crystal & space group & method & result \\
\hline
monoclinic Sr$_2$Ag & C2/m, no. 12 & r²SCAN & density 3.93 g/cm³; energy above competing phases 7 meV/atom; cohesive energy 2.34 eV/atom; states at Fermi level 0.77 per eV per atom \\
trigonal Y$_2$CH & P3m1, no. 156 & r²SCAN & density 4.57 g/cm³; energy above competing phases 30 meV/atom; states at Fermi level 0.38 per eV per atom \\
tetragonal ScIr$_2$Si$_2$ & I4/mmm, no. 139 & r²SCAN & density 10.33 g/cm³; energy above competing phases -4 meV/atom; cohesive energy 6.58 eV/atom; states at Fermi level 0.38 per eV per atom \\
orthorhombic La$_2$PdCu$_3$ & Imm2, no. 44 & r²SCAN & density 7.54 g/cm³; energy above competing phases 12 meV/atom; cohesive energy 4.32 eV/atom; states at Fermi level 0.75 per eV per atom \\
cubic ordered In$_{0.75}$Ga$_{0.25}$Sb & P$\bar{4}$3m, no. 215 & r²SCAN+rVV10 & density 5.66 g/cm³; energy above competing phases 12 meV/atom; cohesive energy 2.96 eV/atom \\
Tb5Te4 & I4/m & r²SCAN+rVV10 & density 7.90 g/cm³; energy above competing phases 127 meV/atom; states at Fermi level 0.71 per eV per atom \\
Cd3O2S & Cc & r²SCAN & density 5.91 g/cm³; energy above competing phases 88 meV/atom; cohesive energy 2.99 eV/atom \\
rhombohedral In$_3$Se$_2$S$_2$ & R$\bar{3}$m, no. 166 & r²SCAN+rVV10 & density 5.67 g/cm³; energy above competing phases 44 meV/atom; cohesive energy 3.46 eV/atom; states at Fermi level 0.14 per eV per atom \\